Simulation summary

Formula, System, Theory, Remark, Result
elementary step CH2CHCHCH* + * → CHCHCHCH* + H* on Ru(0001), -, harmonic transition-state theory on rev-vdW-DF2, this method missed its lab check on barriers, lg(k_fwd/s⁻¹) at 200 °C 10.6; lg(k_fwd/s⁻¹) at 300 °C 10.9; lg(k_fwd/s⁻¹) at 400 °C 11.2; base-10 logarithm of the per-site reverse rate constant in s⁻¹ at 300 °C and unit coverages 6.0
the reaction RhCp(CO)2* → RhCp(CO)* + CO* on Rh(211), -, harmonic transition-state theory on optB88-vdW//rev-vdW-DF2, "the same calculation in rev-vdW-DF2 missed its lab check on barriers; a bond is so stretched that an adsorbate may be little more than its pieces; a lower path, on which other bonds change too, may exist; the barrier may be far too high, as the path may not begin at the reactant's lowest pose; it probably has a faster way to split", lg(k_fwd/s⁻¹) at 200 °C 4.9; lg(k_fwd/s⁻¹) at 300 °C 6.3; lg(k_fwd/s⁻¹) at 400 °C 7.3
N2(ads) → 2 N(ads) on Mo(110) with 10.7 preadsorbed O atoms per nm², A = 1.12 nm², harmonic transition-state theory on r2SCAN+rVV10//rev-vdW-DF2, "the same calculation in rev-vdW-DF2 missed its lab check on clean surfaces' barriers; the layer has a lower arrangement that the search missed; the barrier may be far too high, as the path may not begin at the reactant's lowest pose; the layer rearranges into a higher form than its reference, and a lower one may exist", lg(k_fwd/s⁻¹) at 200 °C -0.4; lg(k_fwd/s⁻¹) at 300 °C 1.7; lg(k_fwd/s⁻¹) at 400 °C 3.1; log10 of the unblocked reaction probability per gas-surface encounter at 300 °C (no blocking by the layer) -7.6